{"compound": "AlGaN2", "space_group": "R-3m", "system": "(0001) in-plane biaxial strain of -1%", "method": "revPBE+D3", "strain energy per atom [meV/atom]": 3.620, "direction-averaged in-plane stress σip (positive for tension) [GPa]": -6.535}
{"compound": "beta-GaSe", "space_group": "P6_3/mmc", "system": "(0001) in-plane biaxial strain of -1%", "method": "LDA", "strain energy per atom [meV/atom]": 1.899, "direction-averaged in-plane stress σip (positive for tension) [GPa]": -1.260}
{"compound": "InGa7Se4S4", "space_group": "Cm", "system": "+2% uniaxial strain along [010], other dimensions held", "method": "PBE+D3(BJ)", "strain energy per atom [meV/atom]": 2.440, "uniaxial stress (+ tensile, − compressive) [GPa]": 1.795}
{"compound": "TiHfPb2O6", "space_group": "Pmm2", "system": "(001)-plane biaxial strain: +2.4%, cell clamped out of plane", "method": "PBEsol", "strain energy per atom [meV/atom]": 14.76, "direction-averaged in-plane stress σip (positive for tension) [GPa]": 7.271}
{"compound": "Sn2SiGe3", "space_group": "Imm2", "system": "(001) in-plane biaxial strain of +0.5%", "method": "PET-OMat-S (machine-learned potential)", "strain energy per atom [meV/atom]": 0.351, "direction-averaged in-plane stress σip (positive for tension) [GPa]": 0.411}
{"compound": "Zn4MgO5", "space_group": "R-3m", "system": "(0001) in-plane biaxial strain of -1.5%", "method": "PBEsol", "strain energy per atom [meV/atom]": 4.920, "direction-averaged in-plane stress σip (positive for tension) [GPa]": -5.238}
{"compound": "Cd2Zn2S3Se", "space_group": "R3m", "system": "+3% uniaxial strain along [0001], other dimensions held", "method": "SevenNet-0+D3(BJ) (machine-learned potential)", "strain energy per atom [meV/atom]": 7.006, "uniaxial stress (+ tensile, − compressive) [GPa]": 3.220}
{"compound": "Ti2SrBaO6", "space_group": "P4/mmm", "system": "[110]–[001] shear strain: +1.5%", "method": "SevenNet-0 (machine-learned potential)", "strain energy per atom [meV/atom]": -0.276, "tangential stress [GPa]": 1.203}
{"compound": "Pb7SSe3Te3", "space_group": "Cm", "system": "[100]–[010] shear strain: +1.5%", "method": "PBEsol", "remark": "doubtful: the cell's symmetry or starting geometry may have kept it from a lower structure", "strain energy per atom [meV/atom]": 0.317, "tangential stress [GPa]": 0.227}
{"compound": "Li2PdP2O7", "space_group": "Imma", "system": "+2.25% uniaxial strain along [100], other dimensions held", "method": "PBE", "strain energy per atom [meV/atom]": 0.373, "uniaxial stress (+ tensile, − compressive) [GPa]": 0.832}
{"compound": "zincblende CdSe", "space_group": "F-43m", "system": "ε_[001] = -1.5%, uniaxial", "method": "vdW-DF-C09", "strain energy per atom [meV/atom]": 0.252, "uniaxial stress (+ tensile, − compressive) [GPa]": -0.303}
{"compound": "Li2TaNbO6", "space_group": "C2", "system": "+0.5% uniaxial strain along [010]", "method": "MACE-MPA-0 (machine-learned potential)", "strain energy per atom [meV/atom]": 0.158, "uniaxial stress (+ tensile, − compressive) [GPa]": 0.773}